{"formula": "PdAuZn6", "sg": "C2/m, No. 12", "xc": "r2SCAN", "interband imaginary permittivity ε″ at 0.5 eV": 40, "interband imaginary permittivity ε″ at 0.75 eV": 38, "interband imaginary permittivity ε″ at 1 eV": 42, "interband imaginary permittivity ε″ at 1.25 eV": 36, "interband imaginary permittivity ε″ at 1.5 eV": 31, "interband imaginary permittivity ε″ at 2 eV": 21}
{"formula": "CrFe2Ir", "sg": "I4/mmm, No. 139", "xc": "r2SCAN", "magnetic moment [μB/atom]": 0.73}
{"formula": "ScMn2B2", "sg": "I4/mmm, No. 139", "xc": "r2SCAN", "density of electronic states at εF [per eV per atom]": 0.39}
{"formula": "Zn3Al2Cr12Se24", "sg": "I-4m2, No. 119", "xc": "r2SCAN", "magnetization [T]": 0.48}
{"formula": "ZrAu4", "sg": "Pnma, No. 62", "xc": "r2SCAN", "electric field gradient Vzz at Zr [×10²¹ V/m²]": -1.57, "asymmetry parameter η of the Zr EFG tensor": 0.56, "modulus of the zirconium nuclear quadrupole coupling e²Qq/h [MHz]": 6.70, "highest pure quadrupole resonance frequency of zirconium [MHz]": 1.91}
{"formula": "CsPbPuCl6", "sg": "C2, No. 5", "xc": "r2SCAN+U", "width of the fully spin-polarized energy window below the VBM [eV]": 1.26, "opposite-spin CBM relative to the overall CBM [eV]": 1.67}
{"formula": "Ta4C3", "sg": "R3m, No. 160", "xc": "r2SCAN", "mean Bader effective charge QB of Ta [e]": 1.48, "mean Bader effective charge QB of C [e]": -1.97}
{"formula": "Sr3Au4Zn7", "sg": "C2/m, No. 12", "xc": "r2SCAN", "formation energy [eV per atom]": -0.47}
{"formula": "YHf2Zn9", "sg": "R-3m, No. 166", "xc": "r2SCAN", "modulus of the Hf atomic spin moment with SO coupling [μ_B]": 0.42, "total ms (with SOC) [μB per formula unit]": 1.67}
{"formula": "Rh2SiAs", "sg": "Pmc21", "xc": "r2SCAN", "mean Bader effective charge QB of Rh [e]": -0.44, "mean Bader effective charge QB of Si [e]": 0.80, "mean Bader effective charge QB of As [e]": 0.09}
{"formula": "Sr2GdUO6", "sg": "Fm-3m, No. 225", "xc": "HSE06", "calculated band gap [eV]": 3.29}
{"formula": "BaAu2GaGe", "sg": "I-4m2", "xc": "r2SCAN", "electric field gradient Vzz at Ba [×10²¹ V/m²]": 5.15, "asymmetry parameter η of the Ba EFG tensor": 0.00, "modulus of the barium nuclear quadrupole coupling e²Qq/h [MHz]": 29.4, "highest pure quadrupole resonance frequency of barium [MHz]": 14.7, "electric field gradient Vzz at Ga [×10²¹ V/m²]": -3.77, "asymmetry parameter η of the Ga EFG tensor": 0.00}
{"formula": "SrFeAl4", "sg": "Pmma, No. 51", "xc": "r2SCAN", "d ln M/d ln V": 1.21, "modulus of hydrostatic compression [GPa]": 54.3}
{"formula": "RaSrMnAmO6", "sg": "F-43m, No. 216", "xc": "r2SCAN+U", "energy separation to the next valence band of the same spin [eV]": 0.41}
{"formula": "Cu2HgSiTeS3", "sg": "Cm, No. 8", "xc": "r2SCAN", "per-atom electron population of the occupied Cu(3d) states": 9.8, "barycentre of the filled part of the Cu 3d band referenced to the valence band edge Ev [eV]": -1.86, "per-atom electron population of the occupied Hg(5d) states": 10, "barycentre of the filled part of the Hg 5d band referenced to the valence band edge Ev [eV]": -7.35, "per-atom electron population of the occupied Si(3p) states": 2.3, "per-atom electron population of the occupied Te(5s) states": 1.8}
{"formula": "Ag2NiVSe4", "sg": "P-42m, No. 111", "xc": "r2SCAN+rVV10", "distance between the nearest nickel and selenium atoms [angstrom]": 2.31, "distance between the nearest vanadium and selenium atoms [angstrom]": 2.38, "distance between the nearest silver and selenium atoms [angstrom]": 2.59}
{"formula": "Na5NpO6", "sg": "C2/m, No. 12", "xc": "r2SCAN", "bulk modulus K [GPa]": 60}
{"formula": "YSbO4", "sg": "C2/c, No. 15", "xc": "r2SCAN", "me* (DOS) [m0]": 0.43, "conduction-band effective DOS at room temperature [cm⁻³]": 7e+18, "energy of the next conduction band above the lowest one [eV]": 1.26, "hole eff. mass [m0]": 3.7, "hole DOS effective mass [m0]": 4.4, "Nv at room temperature [cm⁻³]": 2.3e+20}
{"formula": "La2Pd2Sn", "sg": "P4/mbm, No. 127", "xc": "r2SCAN", "plasma frequency ωp [eV]": 3.55, "√⟨v_F²⟩ [×10⁵ m/s]": 4.89, "product of resistivity and mean free path [×10⁻¹⁶ Ω m²]": 20.2, "ωp,min [eV]": 3.18, "maximum Drude plasma frequency [eV]": 4.20, "figure of merit ρλ along the optimal transport axis [×10⁻¹⁶ Ω m²]": 16.4}
{"formula": "LaCu3Pd4O12", "sg": "Im-3", "xc": "r2SCAN+U", "distance between the nearest copper and oxygen atoms [angstrom]": 1.94, "distance between the nearest palladium and oxygen atoms [angstrom]": 2.02, "distance between the nearest lanthanum and oxygen atoms [angstrom]": 2.64}
{"formula": "Mg2Pd9Sn", "sg": "I4mm, No. 107", "xc": "r2SCAN", "CIE L*": 82, "CIE a*": 3, "CIELAB b*": 3, "CIELAB chroma C*": 4}
{"formula": "Au2GeSb", "sg": "Pmmn", "xc": "r2SCAN", "ε1 at 633 nm": -20, "imaginary part of the relative permittivity at 633 nm": 21}
{"formula": "C9H15BN8", "sg": "P-1, No. 2", "xc": "r2SCAN+rVV10", "per-atom electron population of the occupied C(2p) states": 2.7, "barycentre of the filled part of the C 2p band referenced to the valence band edge Ev [eV]": -4.64, "per-atom electron population of the occupied H(1s) states": 0.7, "barycentre of the filled part of the H 1s band referenced to the valence band edge Ev [eV]": -5.20, "per-atom electron population of the occupied B(2p) states": 2.1, "barycentre of the filled part of the B 2p band referenced to the valence band edge Ev [eV]": -2.45}
{"formula": "Fr2LiPuBr6", "sg": "Fm-3m, No. 225", "xc": "r2SCAN+U", "mean atoms-in-molecules (AIM) basin volume for Fr [Å³]": 44.6, "mean atoms-in-molecules (AIM) basin volume for Li [Å³]": 4.1, "mean atoms-in-molecules (AIM) basin volume for Pu [Å³]": 21.1, "mean atoms-in-molecules (AIM) basin volume for Br [Å³]": 40.7}
{"formula": "EuCoTeO6", "sg": "P-31c, No. 163", "xc": "r2SCAN+U", "mean Bader effective charge QB of Eu [e]": 2.21, "mean Bader effective charge QB of Co [e]": 1.55, "mean Bader effective charge QB of Te [e]": 3.42, "mean Bader effective charge QB of O [e]": -1.20}
{"formula": "Fe2TiSi", "sg": "P4/mmm", "xc": "r2SCAN", "small-sphere absorption in water over the 400–700 nm range [μm²/μm³]": 6.2, "small-sphere absorption in water over the 700–1350 nm range [μm²/μm³]": 2.1}
{"formula": "HfZr3C2Te2", "sg": "P3m1, No. 156", "xc": "r2SCAN", "R(450 nm) [%]": 35, "R(550 nm) [%]": 41, "R(633 nm) [%]": 49, "R(650 nm) [%]": 50}
{"formula": "TbPdSb2", "sg": "P4/nmm, No. 129", "xc": "r2SCAN", "mean Bader effective charge QB of Tb [e]": 1.60, "mean Bader effective charge QB of Pd [e]": -0.63, "mean Bader effective charge QB of Sb [e]": -0.49}
{"formula": "C15H8ClNO2", "sg": "P-1", "xc": "r2SCAN+rVV10", "me* (DOS) [m0]": 10, "conduction-band effective DOS at room temperature [cm⁻³]": 8.5e+20, "energy of the next conduction band above the lowest one [eV]": 0.00, "hole eff. mass [m0]": 8.4, "hole DOS effective mass [m0]": 5.6, "Nv at room temperature [cm⁻³]": 3.3e+20}
{"formula": "CoNiCuGe2", "sg": "Pmma", "xc": "r2SCAN", "elastic tensor component C44 [GPa]": 79.8, "elastic tensor component C55 [GPa]": 57.0, "elastic tensor component C66 [GPa]": 91.3}
{"formula": "KPb2ScCl8", "sg": "P2/m, No. 10", "xc": "r2SCAN with spin–orbit coupling", "SOC-induced valence-band spin splitting [meV]": 0.00, "valence-band spin-splitting coefficient α [eV Å]": 0.00, "spin-splitting energy ΔE (CB) [meV]": 0.00, "spin-splitting strength α in the conduction band [eV Å]": 0.00}
{"formula": "LaHfCu", "sg": "P4/nmm, No. 129", "xc": "r2SCAN", "mean atoms-in-molecules (AIM) basin volume for La [Å³]": 30.1, "mean atoms-in-molecules (AIM) basin volume for Hf [Å³]": 17.8, "mean atoms-in-molecules (AIM) basin volume for Cu [Å³]": 20.9}